Simulation summary

With GGA-PBEsol, we obtain for HfN2Sn3Zr4 (space group Fmmm, no. 69) a density of states N(E) averaged over approximately EF ± 0.2 eV of 0.689 states/eV per atom, a Voigt–Reuss–Hill shear modulus of 52.78 GPa, a VRH Young's modulus of 137.6 GPa, a ν (Hill average) of 0.303, a longitudinal wave velocity of the polycrystalline aggregate of 4.793 km s⁻¹ and a transverse sound velocity vt of the polycrystalline aggregate of 2.548 km s⁻¹.
With PET-OMat-S (machine-learned potential), we obtain for Al2As7In5 (space group R3m, no. 160) (remark: without LO-TO splitting) a highest phonon wavenumber at q = 0 (without LO–TO splitting) of 344 1/cm.